DFT results

## Ta(NMe2)5 adsorbed on Ge(100)-(2×1), with one H on each dimer atom, coverage 0.78 per nm², intact
HSE06-D3//r2SCAN+rVV10 results
remark: not checked against measurements; at best metastable, as a reacted form is lower in r2SCAN+rVV10
adsorption energy E_ads (negative = exothermic): -1.02 eV